First-principles data

With r2SCAN, we obtain for the GaAuCr₄C₂ (112̄0) surface (P6̄m2) (4.3 Å thick layer) (remark: doubtful) an electron work function of 4.05 eV.

Calculations on the SnCu₂Sc₂ (101) surface (P4/mbm) (9.3 Å thick layer) with HSE06 (remark: doubtful: it includes the strain energy of another functional's geometry) yield a surface formation energy of 1.46 J/m².

Calculations on the CrV₇ (100) surface (I4/mmm) (6.2 Å thick layer) with r2SCAN yield an electron work function of 4.90 eV.

Calculations on a 2D form of SbSe₂ (R3̄m) (2 layers thick) with HSE06+D3(BJ) yield a calculated band gap of 0.00 eV.

With HSE06, we obtain for an In-on-Zn substitution (InZn) (site 2 of 2) in Zn₃La₄Si₅ (P6̄m2) (substituted fraction x = 1/9) a DOS near E_F (about ±0.4 eV) of 0.345 states/eV per atom.

With HSE12, we obtain for the (100) surface of Ag2CdGeS4 (I-42m) (5.6 Å film) a calculated E_g^dir of 2.603 eV. In the lab, bulk Ag2CdGeS4 (orthorhombic, Pna2_1, Pna21) shows a band gap of 2.32 eV.

With r2SCAN, we obtain for the GaCdSbTe (112̄0) surface (R3m) (6.6 Å thick layer) a surface formation energy of 0.40 J/m².

Calculations on an Au-on-Ag substitution (AuAg) (next to 3 Ga and 6 Sc) in GaAgSc (P31m) (substituted fraction x = 1/9) with BEEF-vdW yield a substitution energy E_sub of -1.01 eV.

With r2SCAN, we obtain for a neutral Sn vacancy (site 1 of 5) in Si7Ge2Sn5 (P1) (42-atom cell) a mean radial shift ⟨Δr⟩ of the defect's first neighbours (negative if inward) of -0.807 Å and a maximum atomic displacement in the host lattice of 2.571 Å.

Calculations on the Zn₆Nb₂Ti (101̄0) surface (P6/mmm) (12.6 Å thick layer) with WC yield a DOS near E_F (about ±0.2 eV) of 0.775 states/eV per atom.

With r2SCAN, we obtain for an O-on-F substitution (OF) (site 1 of 2) in post-perovskite CoNaF₃ (substituted fraction x = 1/18) (remark: doubtful) a substitution energy E_sub of 1.91 eV.

Calculations on Al₃Cu₂La₃ (P2₁/m) with r2SCAN+SOC yield a DOS near E_F (about ±0.4 eV) of 0.680 states/eV per atom.

Calculations on a Zn-on-Co substitution (ZnCo) (next to 9 Co and 3 Rh) in AgCo₂Rh (P3m1) (substituted fraction x = 1/18) with MACE-MPA-0 (machine-learned potential) yield a substitution energy E_sub of -0.31 eV.

With r2SCAN, we obtain for the AlPt₆Mg₅ (001) surface (Immm) (12.4 Å thick layer) a DOS near E_F (about ±0.2 eV) of 0.385 states/eV per atom.

Calculations on Sn₅Ge₉Si₂ (Cm) with LDA yield a DOS near E_F (about ±0.4 eV) of 0.097 states/eV per atom.

With SOGGA, we obtain for a (110) film of NiAlP (about 12 Å thick (on the ordered crystal's own axes), with In for the outermost Al) a calculated band gap of 0.00 eV.